When Pa3As4 (space group I-43d) (no spin) is calculated with r²SCAN, the energy of formation is -1.17 eV per atom.